First-principles data

| formula | case | functional | remark | (2+/0) transition level below the conduction band [eV] | (2+/0) transition level above the valence band [eV] |
|---|---|---|---|---|---|
| +2 charge state of the peroxide created when holes self-trap in amorphous InGaZnO4 | on atoms within a few Å of an O site at the top of the valence band, originally bonded to Zn at 1.97 Å, Ga at 1.99 Å, In at 2.13 Å, Zn at 2.16 Å | HISS | a learned potential made the glass; not checked against measurements, and a related check on crystals missed; one site in one model | 2.04 | 1.45 |